Simulation summary

orthorhombic La2In3Ge (Pmm2) by PET-MAD-S 1.6 (machine-learned potential) → E_f -0.67 eV per atom
trigonal ordered CdS0.5Se0.25Te0.25 (P3m1) by BEEF-vdW → E_f -0.58 eV per atom
cubic MgYAuAg (F-43m) by r2SCAN meta-GGA → E_f -0.58 eV per atom
tetragonal LaScP (I4/mmm) by r2SCAN meta-GGA → E_f -1.18 eV per atom
orthorhombic Hf2WN (Immm) by DFT-LDA → E_f -0.91 eV per atom
cubic CuGeBi (F-43m) by HSE06 hybrid DFT → E_f 0.21 eV per atom
Y2IrIn (P4/mmm) by AM05 → E_f -0.65 eV per atom
MgPbSn4Se6 (P2/m) by DFT-LDA → E_f -0.52 eV per atom
MoIr (Cmmm) by RPA@r2SCAN (remark: doubtful: it includes the strain energy of another functional's geometry) → E_f -0.21 eV per atom
cubic VFeCoGa (F-43m) by SevenNet-l3i5 (machine-learned potential) → E_f -0.31 eV per atom
rhombohedral Lu2SbTe (R3m) by r2SCAN meta-GGA → E_f -1.24 eV per atom
trigonal YGa2Ge2 (P-3m1) by r2SCAN meta-GGA → E_f -0.41 eV per atom